wurtzite AlN (P63mc), C_N center, with 12.5% carbon by TPSS => net μ_spin per cell 1 Bohr magnetons, highest spin magnetic moment among all atomic sites 0.392 Bohr magnetons
MnSO4 (Cmcm), N substituting for O (3-fold site), 4.17% N by PBE => net μ_spin per cell 29 Bohr magnetons, highest spin magnetic moment among all atomic sites 4.494 Bohr magnetons
Ca2AsCl (P3m1), V_Cl^{0} center, 36 atoms per supercell by LDA (remark: doubtful: a missing or small moment may come from starting with too little spin, or none) => net μ_spin per cell 0.000 Bohr magnetons, highest spin magnetic moment among all atomic sites 0.000 Bohr magnetons
SiO2 (C2), V_Si^{0} center (site 1 of 3), 24 atoms per supercell by PBE => net μ_spin per cell 4 Bohr magnetons, highest spin magnetic moment among all atomic sites 0.598 Bohr magnetons
indium gallium aluminum nitride InGaAlN3 (Cm), Zn_In center (site 2 of 2), 1 of 4 replaced by LDA (remark: doubtful) => net μ_spin per cell 0.000 Bohr magnetons, highest spin magnetic moment among all atomic sites 0.000 Bohr magnetons
WMoSe2Te2 (P3m1), Bi substituting for Se (site 1 of 4), 1 in 16 by HSE06 (remark: doubtful) => net μ_spin per cell 0.443 Bohr magnetons, highest spin magnetic moment among all atomic sites 0.083 Bohr magnetons
Si2GeN4 (P1), Sb substituting for Ge (site 2 of 4), 1 in 4 by PBE+D3(BJ) => net μ_spin per cell 1 Bohr magnetons, highest spin magnetic moment among all atomic sites 0.449 Bohr magnetons
gallium aluminum nitride GaAlN2 (P3m1), Ga_i^{0} center, 36 atoms per supercell by PBEsol => net μ_spin per cell 1 Bohr magnetons, highest spin magnetic moment among all atomic sites 0.186 Bohr magnetons
alpha-B6O, N_O center, with 12.5% nitrogen by mBJ => net μ_spin per cell 1 Bohr magnetons, highest spin magnetic moment among all atomic sites 0.454 Bohr magnetons
GeSi5N8 (Pm), V_N^{0} center (site 3 of 8), 28 atoms per supercell by SCAN (remark: doubtful) => net μ_spin per cell 0.500 Bohr magnetons, highest spin magnetic moment among all atomic sites 0.078 Bohr magnetons
Ti2N2O (Cc), C_N center (site 1 of 2), with 8.33% carbon by PBEsol => net μ_spin per cell 0.999 Bohr magnetons, highest spin magnetic moment among all atomic sites 0.255 Bohr magnetons
calcium strontium fluoride CaSrF4 (R-3m), La_Ca center, 1 of 4 replaced by PBE (remark: doubtful) => net μ_spin per cell 0.221 Bohr magnetons, highest spin magnetic moment among all atomic sites 0.123 Bohr magnetons